Ag at the Σ5 (210)[001] symmetric tilt grain boundary in bcc Mo, one solute atom per 0.89 nm² / DFT (r2SCAN) (remark: not checked against measurements) / FS segregation energy with the solute in its most stable site on either fracture surface, substitutional site in bulk Mo as zero (negative = bound): -2.71 eV